First-principles data

According to r2SCAN+rVV10, the reaction Si-CH3 + NH3 → Si-NH2 + CH4 of one molecule with one Si-CH3 bond in organosilicate glass (SiCOH) in porous form (methyl:Si = 2:3, cell formula Si27C18O45H54) (a single typical 1.83 Å bond between the attacked Si (bound to 3 O, 1 C) and the leaving C (bound to 3 H, 1 Si, angles to the bond 110°, 110°, 112°)) (remark: the glass is a bond-switching model) has a zero-point contribution to the precursor-state energy (referenced to the gas-phase molecule and pristine glass) of 0.05 eV, a zero-point energy correction to the transition-state energy relative to the free gas and the empty glass of -0.06 eV and a change in zero-point energy on reaction, from the free gas and the empty glass to the reacted glass and the free by-product of 0.00 eV.
According to r2SCAN+rVV10, the reaction Si-O + H2O → Si-OH + H-O of one molecule with one Si-O bond in H-containing amorphous SiOCN (11 at.% H, simulated as Si40O40N18C10H14) (one typical scissile bond of 1.63 Å, first coordination shell of the attacked Si: 2 O, 1 N, 1 C, of the leaving O: 2 Si subtending 126°) (remark: the glass is a bond-switching model) has a zero-point contribution to the precursor-state energy (referenced to the gas-phase molecule and pristine glass) of 0.09 eV.
According to r2SCAN+rVV10, the reaction B-N + NH3 → B-NH2 + H-N of one molecule with one B-N bond in H-containing amorphous SiBCN (8 at.% H, simulated as Si28B24N54C8H10) (attack on B with 1 N and 2 C neighbours at one 1.46 Å bond chosen for a low-lying transition state, the departing N having 1 B and 2 Si neighbours at 98° and 130° to the bond) (remark: the glass is a bond-switching model; this glass's gap and easiest reactions may be those of defects) has a zero-point contribution to the precursor-state energy (referenced to the gas-phase molecule and pristine glass) of 0.18 eV.
At the r2SCAN+rVV10 level, the reaction Si-O + HCl → Si-Cl + H-O of one molecule with one Si-O bond in OSG network (SiCOH) of composition Si30C10O55H30 with a third as many CH3 groups as silicon atoms (for one 1.65 Å Si–O bond selected for low transition-state energy, attacked Si coordinated by 3 O and 1 C, leaving O by 2 Si, Si–O–Si angle 122°) (remark: the glass is a bond-switching model) shows a zero-point contribution to the precursor-state energy (referenced to the gas-phase molecule and pristine glass) of 0.05 eV and a ZPE correction to the reaction energy (from the gas-phase molecule and pristine glass) of 0.13 eV.